Q: What does r²SCAN give for a strontium substitutional on gallium in β-gallium(III) oxide (6-fold O-coordinated Ga site, mean distance 2.00 Å, total magnetic moment 1 μB for q = 0 and 0 μB for q = -1) (remark: the same atoms are lower as another defect; from an extrapolated curve; such values missed their lab check)?
A: The relaxation energy in charge state 0, from the equilibrium geometry of charge state -1 is 0.58 eV and the Huang-Rhys parameter for charge state 0, from the relaxed geometry of charge state -1 is 16.

Q: What does HSE06 give for a sulfur substitutional on oxygen in rutile stannic oxide (space group P4_2/mnm) (M_tot = 0 μ_B at q = +2, M_tot = 1 μ_B at q = +1, metastable state at q = +2) (remark: one charge is never the lowest (negative U); a lower electronic state was found; from an extrapolated curve; such values missed their lab check)?
A: The relaxation energy in charge state +1, from the equilibrium geometry of charge state +2 is 2.75 eV.

Q: What does HISS give for the bismuth-tellurium pair (Bi_Si–Te_Si) in c-silicon (net spin moment: 0 μB for charge +3, 1 μB for charge +2) (remark: one charge is never the lowest (negative U); the pair isn't bound at some charges; such values missed their lab check)?
A: The relaxation energy in charge state +3, from the equilibrium geometry of charge state +2 is 0.23 eV, the Huang-Rhys parameter for charge state +3, from the relaxed geometry of charge state +2 is 16, the effective phonon energy ħΩ in charge state +3, along the +3/+2 configuration coordinate is 15 meV, the relaxation energy in charge state +2, from the equilibrium geometry of charge state +3 is 0.16 eV, the Huang-Rhys parameter for charge state +2, from the relaxed geometry of charge state +3 is 14 and the effective phonon energy ħΩ in charge state +2, along the +3/+2 configuration coordinate is 11 meV.

Q: What does HSE06 give for Co on Zn's site in ZnTe (space group F-43m) (net spin 3 μB at charge 0 and 2 μB at charge -1) (remark: such values missed their lab check)?
A: The relaxation energy in charge state 0, from the equilibrium geometry of charge state -1 is 0.17 eV, the Huang-Rhys parameter for charge state 0, from the relaxed geometry of charge state -1 is 13, the effective phonon energy ħΩ in charge state 0, along the 0/-1 configuration coordinate is 12 meV, the relaxation energy in charge state -1, from the equilibrium geometry of charge state 0 is 0.16 eV, the Huang-Rhys parameter for charge state -1, from the relaxed geometry of charge state 0 is 12 and the effective phonon energy ħΩ in charge state -1, along the 0/-1 configuration coordinate is 11 meV.

Task: estimate the r²SCAN result for Mg on Al's site next to interstitial H in α-Al2O3 (space group R-3c) (net spin 1 μB at charge -1 and 0 μB at charge -2, in a metastable form at charge -1) (remark: one charge is never the lowest (negative U); the pair isn't bound at some charges; such values missed their lab check).
Answer: relaxation energy in charge state -1, from the equilibrium geometry of charge state -2 2.41 eV, Huang-Rhys parameter for charge state -1, from the relaxed geometry of charge state -2 42, effective phonon energy ħΩ in charge state -1, along the -1/-2 configuration coordinate 53 meV, relaxation energy in charge state -2, from the equilibrium geometry of charge state -1 2.40 eV, Huang-Rhys parameter for charge state -2, from the relaxed geometry of charge state -1 41 and effective phonon energy ħΩ in charge state -2, along the -1/-2 configuration coordinate 54 meV

Task: estimate the r²SCAN result for Li on C's site in C (space group Fd-3m) (net spin 2 μB at charge +1 and 3 μB at charge 0) (remark: the spin is unsure; such values missed their lab check).
Answer: relaxation energy in charge state +1, from the equilibrium geometry of charge state 0 0.22 eV, Huang-Rhys parameter for charge state +1, from the relaxed geometry of charge state 0 5.8, effective phonon energy ħΩ in charge state +1, along the +1/0 configuration coordinate 39 meV, relaxation energy in charge state 0, from the equilibrium geometry of charge state +1 0.37 eV, Huang-Rhys parameter for charge state 0, from the relaxed geometry of charge state +1 6.8 and effective phonon energy ħΩ in charge state 0, along the +1/0 configuration coordinate 54 meV

Q: What does r²SCAN give for the oxygen-hydrogen pair (O_N–H_i) in wurtzite aluminum nitride (space group P6_3mc) (M_tot = 0 μ_B at q = +2, M_tot = 1 μ_B at q = +1, metastable state at q = +2) (remark: one charge is never the lowest (negative U); the pair isn't bound at some charges; such values missed their lab check)?
A: The relaxation energy in charge state +2, from the equilibrium geometry of charge state +1 is 3.29 eV.

Task: estimate the HISS result for the zinc-vacancy pair (Zn_Ga–V_Ga) in wurtzite gallium(III) nitride (space group P6_3mc) (M_tot = 2 μ_B at q = -2, M_tot = 1 μ_B at q = -3, metastable state at q = -3) (remark: the pair isn't bound at some charges; such values missed their lab check).
Answer: relaxation energy in charge state -2, from the equilibrium geometry of charge state -3 0.70 eV, Huang-Rhys parameter for charge state -2, from the relaxed geometry of charge state -3 16, effective phonon energy ħΩ in charge state -2, along the -2/-3 configuration coordinate 39 meV, relaxation energy in charge state -3, from the equilibrium geometry of charge state -2 0.74 eV, Huang-Rhys parameter for charge state -3, from the relaxed geometry of charge state -2 16 and effective phonon energy ħΩ in charge state -3, along the -2/-3 configuration coordinate 42 meV